Simulation summary

r2SCAN+rVV10 run on C14H12Cl2N2O2Os (C2/c) finished: effective mass mn* for electrons 28° away from [101] = 0.85 m_0, effective mass mn* for electrons 11° away from [10−1] = 13 m_0
r²SCAN run on KNiPaS₄ (P-1, triclinic) finished: electron effective mass in a direction tilted 6 degrees from the a axis = 9.5 m_0, conduction-band effective mass 17° off the ac-plane normal = 44 m_0
r2SCAN+U run on BaNdFe2O5 (Pmma) finished: electron mass parallel to the c-axis = 0.69 m_0, electron effective mass along the a axis = 1.2 m_0, electron effective mass along the b axis = 1.9 m_0
r2SCAN+rVV10 run on IPrTe (Pmmn, orthorhombic) finished: electron effective mass along the a axis = 0.34 m_0, electron effective mass along the b axis = 0.36 m_0, electron mass parallel to the c-axis = 1.4 m_0